| formula | case | functional | remark | result |
|---|---|---|---|---|
| acetylacetone (enol) adsorbed on α-cristobalite SiO2(101) with 4.9 Si-H per nm² | coverage 0.61 per nm², intact | r²SCAN+rVV10 | not checked against measurements; at best metastable, as a reacted form is lower in r2SCAN+rVV10 | energy of adsorption, negative when adsorption is favorable -0.43 eV |
| CoCp(CO)2 adsorbed on bare GaN(10-10) | coverage 1.01 per nm², intact | HSE06-D3//r²SCAN+rVV10 | not checked against measurements | energy of adsorption, negative when adsorption is favorable -2.83 eV |
| SiHI₃* on TiSi₂(131) (C54 phase, Si/Ti termination, cell with a < b < c) | - | r²SCAN+rVV10//rev-vdW-DF2 | the same calculation in rev-vdW-DF2 missed its lab check; some starts fell apart, so it may be short-lived | E_ad (negative = bound) -2.83 eV |
| adsorbed HBr on Mo(321) with preadsorbed Br at 7.2 atoms/nm² | 1.11 nm² of surface per periodic cell | RPBE//rev-vdW-DF2 | the same calculation in rev-vdW-DF2 missed its lab check on clean surfaces | E_ad (negative = bound) 0.47 eV; change in E_ads with respect to the pristine surface (positive = less strongly bound) 0.59 eV |
| NH₃ adsorbed on Rh(211) with a precoverage of 9.4 NH nm⁻² | 1.07 nm² of surface per periodic cell | optB88-vdW//rev-vdW-DF2 | the same calculation in rev-vdW-DF2 missed its lab check on clean surfaces | E_ad (negative = bound) -0.56 eV |
| RuCp2 adsorbed on bare rutile GeO2(110) | coverage 0.93 per nm², intact | rev-vdW-DF2//r²SCAN+rVV10 | not checked against measurements; depends on the slab's thickness | energy of adsorption, negative when adsorption is favorable -0.88 eV |
| SiF4 adsorbed on Ru/Si-terminated CsCl-type RuSi(110) precovered with 12.3 F per nm² | 0.97 nm² cell | r²SCAN+rVV10//rev-vdW-DF2 | the same calculation in rev-vdW-DF2 missed its lab check on clean surfaces; the surface itself rearranges; the layer rearranges into a lower form than its reference; an adsorbed state may be short-lived; the layer has a lower arrangement that the search missed; may include a further rebuilding of the surface | E_ad (negative = bound) -0.55 eV; change in E_ads with respect to the pristine surface (positive = less strongly bound) -0.28 eV |
| SiH2(NEt2)2 adsorbed on bare wurtzite ZnO(10-10) | coverage 0.54 per nm², intact | RPBE-D3//r²SCAN+rVV10 | not checked against measurements; partly dissociated, with a bond stretched by over 18% | energy of adsorption, negative when adsorption is favorable -3.05 eV |